When a Sb atom occupying a Zn lattice site (Sb(Zn)) in ZnInGaO4 (R3m, No. 160) (ordered approximant, net defect charge +3 e, 1×10²⁶ defects/m³, e-ph scattering omitted) is calculated with r2SCAN + T-matrix and Boltzmann transport (remark: this method missed its lab check on dopants that give free carriers; the real, disordered material conducts heat much less well), the average phonon-defect scattering rate at 0.5 THz due to the mass difference only is 0.0040 ns⁻¹, the average phonon-defect scattering rate at 1 THz due to the mass difference only is 0.075 ns⁻¹, the average phonon-defect scattering rate at 1.5 THz due to the mass difference only is 0.52 ns⁻¹, the average phonon-defect scattering rate at 2 THz due to the mass difference only is 3.3 ns⁻¹, the average phonon-defect scattering rate at 3 THz due to the mass difference only is 30 ns⁻¹ and the average phonon-defect scattering rate at 4 THz due to the mass difference only is 37 ns⁻¹.